With r2SCAN-D4//ωB97X-D3(BJ), we obtain for the gas-phase dissociative electron attachment e⁻ + SiMe(OMe)2 → SiMe(OMe) + OCH3⁻ (remark: not checked against measurements) a thermochemical threshold energy at 0 K of 2.00 eV.
With ωB97M-V//ωB97X-D3(BJ), we obtain for the gas-phase ion-pair formation e⁻ + MoO2Me → MoO2⁻ + CH3⁺ + e⁻ (remark: not checked against measurements) a thermochemical threshold energy at 0 K of 10.65 eV.